Computed values

## Zn5Te4Se (space group #4), Sb_{Te} center
the study of a defect (r2SCAN, along one configuration coordinate) results
Huang–Rhys parameter S of the defect center: 10.5
room-temperature spectral width of the acceptor emission: 0.25 eV

## In2S3 (space group I41/amd), Zn on In's site
the study of a defect (r2SCAN, along one configuration coordinate) results
Huang–Rhys parameter S of the defect center: 28.2
room-temperature spectral width of the acceptor emission: 0.46 eV

## Ag3AsS4 (space group Pmn21), P on S's site
the study of a defect (r2SCAN, along one configuration coordinate) results
Huang–Rhys parameter S of the defect center: 7.8
room-temperature spectral width of the acceptor emission: 0.28 eV

## magnesium boron nitride (space group #123), Li_{Mg} center
the study of a defect (r2SCAN, along one configuration coordinate) results
Huang–Rhys parameter S of the defect center: 9.3
room-temperature spectral width of the acceptor emission: 0.47 eV

## AgPb3SiSe4Br3 (space group P63), As on Se's site
the study of a defect (r2SCAN, along one configuration coordinate) results
Huang–Rhys parameter S of the defect center: 23.6